Computed values

Formula; Case; Functional; Remark; Barrier height measured from the adsorbed state [eV]; Apparent activation energy relative to the separated reactants [eV]
methylated a-SiO2 (SiOCH model) with 2.8 Si-CH3 and 1.4 OH per nm²; reaction O-H* + PCl3 → O-PCl2* + HCl, 1.45 nm² periodic slab model; ωB97M-V//r2SCAN+rVV10; "r2SCAN+rVV10 missed its lab check on barriers; one patch of a glass that a learned potential made; the slab may have a lower form"; 1.59; 1.01